Computed values

At the rev-vdW-DF2 level, the band of the O-H stretch of weakly hydrogen-bonded OH bonded to La and Si (mixed with the O-H stretch of weakly hydrogen-bonded OH bonded to Si; one mode per cell) at the reacting site after the step La-O-H* + Hf(NMe2)4 → La-O-Hf(NMe2)3* + HNMe2 (earlier: LaCp3 binds at O-H and loses Cp as CpH, then H2O replaces the grafted group's Cp with OH, releasing CpH (twice)) on α-cristobalite SiO2(101) with 4.9 single silanols per nm² (1.6 nm² cell) (remark: such values missed their lab check in r2SCAN+rVV10; other bonds also changed, which the equation doesn't show; the product may have lower forms) shows a harm. freq. of 3522 cm-1.
According to r2SCAN+rVV10 on rev-vdW-DF2 geometries, an ordered monolayer of the carboxylic acid C7H5F9O2 (R-COOH → RCOO* + H*, R = 1H,1H,2H,2H-perfluorohexyl, H* on a surface anion) on rutile TiO₂, clean (110) surface (packing density 3.49 molecules/nm², 2 per supercell) (remark: this kind of calculation missed its lab check; sensitive to the slab's thickness; such changes were mostly too negative; protons moved, so the layer isn't quite the equation's product) has a work function shift relative to the uncoated surface, from the vacuum potential step in the absence of band bending of 0.16 eV.
At the rev-vdW-DF2 level, Al(acac)(CH₃)₂(ads) on Pt(111) (acac: acetylacetonate) (remark: a bond is so stretched that an adsorbate may be little more than its pieces; some starts fell apart, so it may be short-lived) shows a minimum adsorbate–surface Al–Pt distance of 2.42 Å, a minimum adsorbate–surface C–Pt distance of 2.11 Å, a minimum adsorbate–surface O–Pt distance of 2.16 Å, an Al–C bond length in the adsorbate of 1.96 Å, a largest C-C bond length inside the adsorbate of 1.55 Å and an Al–O bond length in the adsorbate of 1.77 Å.
According to HSE06 ΔSCF on r2SCAN+rVV10 geometries, a surface O atom (bonded to H and Al, and to Hf of the adsorbate; level with the adsorbate-free surface's top heavy atom) beside intact adsorbed Hf(OiPr)4 on a-Al₂O₃ functionalized with OH at 7.2 groups/nm² (θ = 0.45 nm⁻²) (remark: its lab check passed, but had no case like this; one small patch, and a learned potential made the glass; the surface is metastable, as it has a lower form) has a BE(O 1s) relative to E_vac of the surface prior to adsorption (single-line experimental calibration) of 537.07 eV and an oxygen 1s core-electron binding energy shift (ΔCEBE) from the same level in the substrate of 1.08 eV.